First-principles data

At the PBEsol level, a neutral Ag vacancy (site 3 of 4) in Ag4Al3 [P1] (28-atom cell) shows a N(E) within ~0.4 eV of E_F of 0.307 states/eV per atom.